## SrCuAu (space group P-6m2), 197Au Mössbauer effect
r²SCAN results
Au Mössbauer ΔE_Q: 2.62 mm/s
electric field gradient V_zz at Au: 24.7 ×10²¹ V/m²
EFG asymmetry parameter η at the Au site: 0.00

## YScO3 (space group Pnma), neutral Sc vacancy, Sc-rich
r²SCAN results
remark: ends as Y on Sc's site beside a vacancy of Y
change in total magnetic moment: 1 μB

## CaIrGaAl (space group C2/m)
r²SCAN results
absolute value of the nuclear quadrupole coupling constant of iridium: 269 MHz
max. NQR freq. (Ir): 136 MHz

## MnPd8Au2 (space group C2/m)
r2SCAN with spin–orbit coupling results
Mn orbital magnetic moment (spin quantization axis along [203]): 0.017 μB
Au orbital magnetic moment (spin quantization axis along [203]): 0.015 μB
μ_orb of Mn (spins ∥ [−0.21 0 1]): 0.017 μB
μ_orb of Au (spins ∥ [−0.21 0 1]): 0.015 μB

## amorphous Ge12Te88
r2SCAN with HSE06's shift results
remark: a learned potential made the glass; this method failed a lab check: Tauc gap, between like materials
calculated Tauc-plot optical bandgap: 0.583 eV

## K3CaIrO6 (space group R-3c), 193Ir Mössbauer effect
r²SCAN results
Ir Mössbauer ΔE_Q: 0.68 mm/s
electric field gradient V_zz at Ir: 4.40 ×10²¹ V/m²
EFG asymmetry parameter η at the Ir site: 0.00

## Li2V2F7 (space group P-1)
r2SCAN with spin–orbit coupling results
magnetocrystalline anisotropy energy per unit volume: 0.015 MJ/m³
magneto-crystalline anisotropy energy E_MCA: 0.0066 meV per magnetic atom

## NbVPt2 (space group Cmmm)
r²SCAN results
EFG asymmetry parameter η at the Nb site: 0.55
EFG asymmetry parameter η at the V site: 0.04

## MnTh2N3 (space group Immm)
r2SCAN with spin–orbit coupling results
m_orb(Mn) for M ∥ c: 0.028 μB

## ABW-type RbAlSiO4, at T = 300 K
r²SCAN results
median heat-carrier speed in the least thermally conductive direction: 1.5 km/s

## Ge4SiS6 (space group Cc)
HSE06 with spin–orbit coupling results
Seebeck coefficient S of the undoped material at 900 K: -475 μV K⁻¹

## Gd2Cu(SO4)2(TeO3)2 (space group P-1)
r2SCAN with spin–orbit coupling results
μ_orb of Gd (spins ∥ [0.18 1 −0.48]): 0.016 μB
μ_orb of Cu (spins ∥ [0.18 1 −0.48]): 0.059 μB
μ_orb of Gd (spins ∥ [1 −0.06 −0.58]): 0.015 μB
μ_orb of Cu (spins ∥ [1 −0.06 −0.58]): 0.058 μB